With GGA-PBEsol, we obtain for PbAg2GeO4 (space group I222, no. 23) (external pressure of 16 GPa) an electron effective mass of 0.71 electron masses.

With PBEsol+D3(BJ), we obtain for PbGeIn2F10 (space group C2, no. 5) an electron effective mass of 0.61 electron masses.

With HLE17, we obtain for PbCdSeTe (space group P-4m2) an electron effective mass of 0.37 electron masses.

With OFR2, we obtain for C6H9N3S2 (space group P21) (+3% biaxial strain in the (001) plane) an electron effective mass of 2.29 electron masses.

With optB88-vdW, we obtain for CsGaTe2 (space group Ama2, no. 40) an electron effective mass of 0.73 electron masses.

Calculations on Lu2CCl2 (space group P-3m1, no. 164) (lattice parameters set to Sc2CCl2 values) with r²SCAN+D3(BJ) yield an electron effective mass of 0.34 electron masses.

With MS-B86bl, we obtain for pentaerythritol (C5H12O4) (external pressure of 8 GPa) an electron effective mass of 0.79 electron masses.

Calculations on KTlBa2Br6 (space group R3, no. 146) with GGA-PBEsol yield an electron effective mass of 1.33 electron masses.

Calculations on K4WO5 (space group I4, no. 79) with DFT-LDA yield an electron effective mass of 0.67 electron masses.

Calculations on NaLiZnS2 (space group P3m1, no. 156) with GGA-PBEsol yield an electron effective mass of 0.20 electron masses.

With HSE06+D3, we obtain for PbH3Br (space group Cmc21) an electron effective mass of 0.38 electron masses.

With GLLB-SC, we obtain for CB4Cl6O (space group R3m, no. 160) (external pressure of 0.5 GPa) (remark: doubtful: the result may have an error that comes from the set-up or the analysis) an electron effective mass of 2.64 electron masses.

Calculations on C3Se8 (space group P-1, no. 2) (external pressure of 1 GPa) with rVV10 yield an electron effective mass of 1.12 electron masses.

With GGA-PBEsol, we obtain for ordered PbZr0.5Ti0.5O3 (space group P4/mmm, no. 123) (remark: doubtful) an electron effective mass of 0.74 electron masses.

With GGA-PBEsol, we obtain for Pb3ZnSSe3 (space group Cm, no. 8) an electron effective mass of 0.26 electron masses.

Calculations on ordered Cd0.25Zn0.75Se0.5Te0.5 (space group R3m, no. 160) with GGA-PBEsol yield an electron effective mass of 0.07 electron masses.